Formula  Space group  Method  Result
CrNiSi  #62  DFT (r2SCAN)  nearest neighbours (Ni–Si) 2.25 Å; nearest neighbours (Cr–Si) 2.54 Å
Ca2Mg3Ga  #166  DFT (r2SCAN)  nearest neighbours (Mg–Mg) 3.00 Å; nearest neighbours (Mg–Ga) 3.02 Å; nearest neighbours (Ca–Mg) 3.51 Å
Y2PSe  R-3m  DFT (r2SCAN)  nearest neighbours (Y–P) 2.78 Å; nearest neighbours (Y–Se) 2.95 Å
K3Sr3OsO8  R-3m  DFT (r2SCAN)  nearest neighbours (Os–O) 1.91 Å; nearest neighbours (Sr–O) 2.41 Å; nearest neighbours (K–O) 2.75 Å
ScAgGa  Imm2  DFT (r2SCAN)  nearest neighbours (Ag–Ga) 2.57 Å; nearest neighbours (Sc–Ga) 2.95 Å
V2WIr3  #123  DFT (r2SCAN)  nearest neighbours (V–Ir) 2.66 Å; nearest neighbours (W–W) 2.75 Å
Rh4AgGa5  #123  DFT (r2SCAN)  nearest neighbours (Rh–Ga) 2.60 Å; nearest neighbours (Ag–Ga) 2.83 Å
Hf2ZrIr2CuAl3  Amm2  DFT (r2SCAN)  nearest neighbours (Cu–Al) 2.49 Å; nearest neighbours (Ir–Al) 2.69 Å; nearest neighbours (Hf–Ir) 2.76 Å; nearest neighbours (Zr–Ir) 2.79 Å
K2Fe2CrSe4  #12  DFT (r2SCAN)  nearest neighbours (Fe–Se) 2.45 Å; nearest neighbours (Cr–Se) 2.60 Å; nearest neighbours (K–Se) 3.25 Å
lithium yttrium polyphosphate  #15  DFT (r2SCAN)  nearest neighbours (P–O) 1.49 Å; nearest neighbours (Li–O) 1.96 Å; nearest neighbours (Y–O) 2.28 Å
BaInGa  #129  DFT (r2SCAN)  nearest neighbours (In–Ga) 2.95 Å; nearest neighbours (Ba–Ga) 3.48 Å
CaY3Au2  #26  DFT (r2SCAN)  nearest neighbours (Y–Au) 2.89 Å; nearest neighbours (Ca–Au) 3.02 Å